transition-state theory on RPBE//r²SCAN+rVV10 gives the reaction O-Si(OMe)3* + H2O → O-Si(OH)(OMe)2* + MeOH (co-reactant's ligand exchange; following O-H* + Si(OMe)4 → O-Si(OMe)3* + MeOH; the grafted Si is bonded to one O of the surface) on amorphous SiO2 with 4.1 OH per nm² (1.45 nm² cell) (remark: r2SCAN+rVV10 missed its lab check on barriers; a higher saddle may lie on the way; one patch of a glass that a learned potential made) a log10 of the rate of crossing the barrier in s⁻¹ (from the gas at 1 Torr, per free site, 100 °C) of -14.6, a log10 of the rate of crossing the barrier in s⁻¹ (from the gas at 1 Torr, per free site, 200 °C) of -11.4, a log10 of the rate of crossing the barrier in s⁻¹ (from the gas at 1 Torr, per free site, 300 °C) of -9.2 and a log10 of the rate of crossing the barrier in s⁻¹ (from the gas at 1 Torr, per free site, 400 °C) of -7.7.

transition-state theory on HSE06-D3(BJ)//r²SCAN+rVV10 gives the etch step (*Ge)2(*GeH)Ge• + CCl4(g) → (*Ge)2(*GeH)GeCl + CCl3(g) (the dangling bond taking Cl from CCl4) on H-terminated Ge(100)-(2×1) (one H per dimer atom) (1.28 nm² slab model) (remark: this method missed its lab check on barriers; semilocal DFT tends to lower or remove radicals' barriers) a log10 of the rate of crossing the barrier in s⁻¹ (from the gas at 1 Torr, per free site, 250 °C) of 4.5, a log10 of the rate of crossing the barrier in s⁻¹ (from the gas at 1 Torr, per free site, 600 °C) of 3.7, a log10 of the rate constant of crossing the barrier in s⁻¹ (from the adsorbed state, 25 °C) of 11.1, a log10 of the rate constant of crossing the barrier in s⁻¹ (from the adsorbed state, 250 °C) of 11.7 and a log10 of the rate constant of crossing the barrier in s⁻¹ (from the adsorbed state, 600 °C) of 12.0.

transition-state theory on RPBE//r²SCAN+rVV10 gives the etch step (*Si)2SiF2 + Cl2(g) → (*Si)SiClF2 + *SiCl (Cl2 breaking the Si-Si back bond; once the site has reacted with 1 F2) on F-terminated Si(100)-(2×1) (one F per dimer atom) (1.18 nm² slab model) (remark: r2SCAN+rVV10 missed its lab check on barriers; a lower path may exist; for an etchant aimed at that atom, though a free one may go elsewhere) a log10 of the rate of crossing the barrier in s⁻¹ (from the gas at 1 Torr, per free site, 25 °C) of -14.0, a log10 of the rate of crossing the barrier in s⁻¹ (from the gas at 1 Torr, per free site, 250 °C) of -6.9 and a log10 of the rate of crossing the barrier in s⁻¹ (from the gas at 1 Torr, per free site, 600 °C) of -3.0.

transition-state theory on HSE06-D3(BJ)//r²SCAN+rVV10 predicts that the reaction O-H* + WF6 → O-WF5* + HF (first ligand exchange) on GaAs(110), with one OH on each top Ga and one H on each top As (1.35 nm² cell) (remark: r2SCAN+rVV10 missed its lab check on barriers) has a log10 of the rate of crossing the barrier in s⁻¹ (from the gas at 1 Torr, per free site, 200 °C) of 1.0, a log10 of the rate of crossing the barrier in s⁻¹ (from the gas at 1 Torr, per free site, 300 °C) of 0.9, a log10 of the rate of crossing the barrier in s⁻¹ (from the gas at 1 Torr, per free site, 400 °C) of 0.8, a log10 of the rate constant of crossing the barrier in s⁻¹ (from the adsorbed state, 100 °C) of 1.0, a log10 of the rate constant of crossing the barrier in s⁻¹ (from the adsorbed state, 200 °C) of 3.6 and a log10 of the rate constant of crossing the barrier in s⁻¹ (from the adsorbed state, 300 °C) of 5.3.

transition-state theory on HSE06-D3(BJ)//r²SCAN+rVV10 gives the etch step (*N)SiF3 + CHF3(g) → *N(CHF2) + SiF4(g) (CHF3 breaking the last Si-N back bond; once the site has reacted with 2 HF) on β-Si$_{3}$N$_{4}$(0001) surface with 6.0 NH$_{2}$ groups and 6.0 NH groups per nm² (1.50 nm² slab model) (remark: r2SCAN+rVV10 missed its lab check on barriers) a log10 of the rate of crossing the barrier in s⁻¹ (from the gas at 1 Torr, per free site, 25 °C) of -55.9, a log10 of the rate of crossing the barrier in s⁻¹ (from the gas at 1 Torr, per free site, 250 °C) of -31.6, a log10 of the rate of crossing the barrier in s⁻¹ (from the gas at 1 Torr, per free site, 600 °C) of -18.5, a log10 of the rate constant of crossing the barrier in s⁻¹ (from the adsorbed state, 25 °C) of -50.2, a log10 of the rate constant of crossing the barrier in s⁻¹ (from the adsorbed state, 250 °C) of -24.0 and a log10 of the rate constant of crossing the barrier in s⁻¹ (from the adsorbed state, 600 °C) of -10.0.